First-principles data

r²SCAN run on V3WFe2 [Cmmm] finished: W magnetic moment = 0.38 μ_B
r2SCAN+U run on CoCdLi₂F₆ [R3] finished: Co magnetic moment = 2.64 μ_B
r2SCAN+U run on PuCo₂CsBr₈ [R3̄] finished: Co magnetic moment = 2.58 μ_B, Pu magnetic moment = -4.77 μ_B
r²SCAN run on SrPtNpO6 [P-31c] finished: Np magnetic moment = 1.06 μ_B, O magnetic moment = -0.05 μ_B
r²SCAN run on Zn₄Ni₁₅Mn [P4/mmm] finished: Mn magnetic moment = 3.46 μ_B
r2SCAN+U run on RbPuO3Cl [P21/m] finished: Pu magnetic moment = 1.69 μ_B
r²SCAN run on AlTaMn₂ [P4/mmm] finished: Mn magnetic moment = 2.80 μ_B, Ta magnetic moment = -0.81 μ_B, Al magnetic moment = -0.11 μ_B
r2SCAN+rVV10 run on C₃₂H₂₂CuN₈O₄S₄ [P1] finished: Cu magnetic moment = 0.40 μ_B
r2SCAN+U+rVV10 run on VCuTl₂Cl₆ [P3̄m1] finished: Cu magnetic moment = -0.09 μ_B, V magnetic moment = 1.80 μ_B
r²SCAN run on Zn₃Co [I4/mmm] finished: Co magnetic moment = 1.28 μ_B
r2SCAN+rVV10 run on Cs3Na2PuCl9 [P-3m1] finished: Pu magnetic moment = 3.85 μ_B
r2SCAN+U run on PuCuCs₂Br₆ [C2/m] finished: Pu magnetic moment = 4.80 μ_B
r2SCAN+rVV10 run on NpIn₂Br₄Cl₂ [C2/m] finished: Np magnetic moment = 2.87 μ_B
r2SCAN+U+rVV10 run on NiClF₂ [R3̄m] finished: Ni magnetic moment = 1.74 μ_B, Cl magnetic moment = -0.51 μ_B, F magnetic moment = 0.10 μ_B
r2SCAN+rVV10 run on UAcRb₂Te₄ [P2/m] finished: U magnetic moment = 2.85 μ_B
r²SCAN run on Pt₃RuNi₄ [C2/m] finished: Ru magnetic moment = 1.59 μ_B